Crystal  Space group  Case  Theory  Remark  Result
β-chromium heminitride  P-31m, no. 162  Fe_Cr defect, doped with 16.7% iron  optB88-vdW  -  electronic density of states near the Fermi level (within about 0.4 eV) 1.055 states/eV per atom; spin polarization near the Fermi level -10.89 %; cell spin magnetic moment 1.312 μ_B; maximum spin magnetic moment on a single atom 1.656 μ_B
Ti3Te5  P-1, no. 2  Va_Ti^0 defect (site 3 of 4), 32-atom simulation cell  BEEF-vdW  -  electronic density of states near the Fermi level (within about 0.4 eV) 0.706 states/eV per atom
HfTi4Al2C3  R-3m  neutral C vacancy (next to 3 Hf and 3 Ti), 40-atom cell  r2SCAN  -  electronic density of states near the Fermi level (within about 0.4 eV) 0.370 states/eV per atom
La2Rh3ZnSi4  P-4m2  Au substituting for Rh (5-fold site), 1 in 12  optB88-vdW  -  electronic density of states near the Fermi level (within about 0.4 eV) 0.574 states/eV per atom
Al2YLa  Fm-3m, no. 225  Zn_Al defect, sublattice concentration 1/16  BEEF-vdW  -  electronic density of states near the Fermi level (within about 0.4 eV) 0.522 states/eV per atom
LaBaTe2  R-3m, no. 166  Se_Te defect, sublattice concentration 1/14  HSE12s  doubtful  electronic density of states near the Fermi level (within about 0.4 eV) 0.392 states/eV per atom
Mg7Sb  P-6m2, no. 187  In_Mg defect (site 2 of 3), sublattice concentration 1/42  rSCAN  -  electronic density of states near the Fermi level (within about 0.4 eV) 0.347 states/eV per atom
In4CuPt2  R-3m, no. 166  -  r2SCAN  -  electronic density of states near the Fermi level (within about 0.4 eV) 0.423 states/eV per atom
ZrTaNb2  P4/mmm  W substituting for Nb, 25% W  TPSS  -  electronic density of states near the Fermi level (within about 0.4 eV) 1.412 states/eV per atom
Sc3PTe  P-1  neutral Sc vacancy (site 1 of 3), 30-atom cell  r2SCAN  -  electronic density of states near the Fermi level (within about 0.4 eV) 0.709 states/eV per atom
AuSr2Sb  P4/mmm, no. 123  Au_i^0 defect, 32-atom simulation cell  r²SCAN+SOC  -  electronic density of states near the Fermi level (within about 0.4 eV) 0.288 states/eV per atom
HfSeTe  P3m1  -  rev-vdW-DF2  -  electronic density of states near the Fermi level (within about 0.4 eV) 0.206 states/eV per atom
Zr5Sb3P  P63/mcm, no. 193  Va_P^0 defect, 36-atom simulation cell  HSE06  -  electronic density of states near the Fermi level (within about 0.4 eV) 0.452 states/eV per atom
Ti5TaC5  P-1  neutral Ta interstitial, 33-atom cell  r²SCAN+SOC  -  electronic density of states near the Fermi level (within about 0.4 eV) 0.306 states/eV per atom
Sc2IrO6  P42/mnm  neutral F interstitial, 36-atom cell  PBEsol  -  electronic density of states near the Fermi level (within about 0.4 eV) 0.580 states/eV per atom
SnZr5Ge2  Fmmm, no. 69  Ga_Sn defect, sublattice concentration 1/4  r²SCAN+SOC  -  electronic density of states near the Fermi level (within about 0.4 eV) 0.907 states/eV per atom
MgCoNi2N  P2/m  O substituting for N, 1 in 6  r2SCAN  -  electronic density of states near the Fermi level (within about 0.4 eV) 0.424 states/eV per atom; spin polarization near the Fermi level -43.96 %; cell spin magnetic moment 11.01 μ_B; maximum spin magnetic moment on a single atom 1.470 μ_B
W3NbS7Te  P3m1, no. 156  -  OFR2  -  electronic density of states near the Fermi level (within about 0.4 eV) 0.223 states/eV per atom
Y5Si3  Fmmm, no. 69  Al_Si defect (10-fold site), sublattice concentration 1/12  r2SCAN  -  electronic density of states near the Fermi level (within about 0.4 eV) 0.960 states/eV per atom
Cu3Ba2O5  C2/m, no. 12  Li_Cu defect (4-fold site), sublattice concentration 1/15  r2SCAN  -  electronic density of states near the Fermi level (within about 0.4 eV) 0.366 states/eV per atom
CrMoV2  Fm-3m, no. 225  -  HSE06  -  electronic density of states near the Fermi level (within about 0.4 eV) 0.753 states/eV per atom
distrontium copper trioxide  Immm, no. 71  Zr_Cu defect, sublattice concentration 1/5  HSE06  -  electronic density of states near the Fermi level (within about 0.4 eV) 0.208 states/eV per atom
Ru5MoW2Ta2  P2/m, no. 10  Va_Ta^0 defect, 30-atom simulation cell  mBEEF  -  electronic density of states near the Fermi level (within about 0.4 eV) 0.486 states/eV per atom
MnTiTe4  P-3m1, no. 164  Va_Mn^0 defect, 24-atom simulation cell  HSE06  -  electronic density of states near the Fermi level (within about 0.4 eV) 0.349 states/eV per atom; spin polarization near the Fermi level 28.47 %; cell spin magnetic moment 5.921 μ_B; maximum spin magnetic moment on a single atom 3.792 μ_B
In11Sr3  C2/m, no. 12  K_Sr defect (12-fold site), sublattice concentration 1/6  vdW-DF-cx  -  electronic density of states near the Fermi level (within about 0.4 eV) 0.386 states/eV per atom
In9Y2Ca  P4/mmm, no. 123  Sn_In defect (site 1 of 4), sublattice concentration 1/18  PBEsol  -  electronic density of states near the Fermi level (within about 0.4 eV) 0.457 states/eV per atom
U2Rh2In  P4/mbm  Pt substituting for Rh, 25% Pt  r2SCAN  -  electronic density of states near the Fermi level (within about 0.4 eV) 1.242 states/eV per atom; spin polarization near the Fermi level 49.93 %; cell spin magnetic moment 8.972 μ_B; maximum spin magnetic moment on a single atom 2.197 μ_B
NbTiO4  Cm, no. 8  Va_O^0 defect (site 7 of 9), 36-atom simulation cell  HSE12  doubtful: the run may have ended in a false, metastable or unconverged electronic or spin state  electronic density of states near the Fermi level (within about 0.4 eV) 0.226 states/eV per atom
CoFeSi  P-62m, no. 189  -  PBEsol  -  electronic density of states near the Fermi level (within about 0.4 eV) 0.898 states/eV per atom; spin polarization near the Fermi level -49.64 %; maximum spin magnetic moment on a single atom 2.209 μ_B
Mo4TaCN4  P3m1, no. 156  Ta_Mo^0 defect (site 1 of 4), 40-atom simulation cell  r2SCAN  -  electronic density of states near the Fermi level (within about 0.4 eV) 0.373 states/eV per atom
Zn2Pd9Hf  P4/mmm, no. 123  -  r²SCAN+rVV10  -  electronic density of states near the Fermi level (within about 0.4 eV) 0.751 states/eV per atom
GaInMg2Ba  I4mm, no. 107  -  HSE06  -  electronic density of states near the Fermi level (within about 0.4 eV) 0.431 states/eV per atom